- cubic Cs2TlSbI6 (space group Fm-3m): r2SCAN+rVV10 mean electron effective mass 0.22 electron masses
- trigonal As2Te2IBr (space group P3m1): HSE computed band gap 1.19 eV
- orthorhombic IrSbSe (space group Pmn2_1): r2SCAN+rVV10 formation energy -0.53 eV per atom
- monoclinic Ba2Pb(BO3)2 (space group C2/m): r²SCAN formation energy -2.63 eV per atom
- cubic iron titanium sulfide FeTi2S4 (space group Fd-3m): r²SCAN volume 18.4 Å³ per atom
- tetragonal KZnHF2 (space group P4/mmm): r²SCAN formation energy -1.95 eV per atom
- monoclinic lanthanum titanium tantalum oxide LaTiTaO6 (space group Cm): r2SCAN+rVV10 volume 13.8 Å³ per atom
- rhombohedral potassium scandium telluride KScTe2 (space group R-3m): r²SCAN computed least direct gap 1.63 eV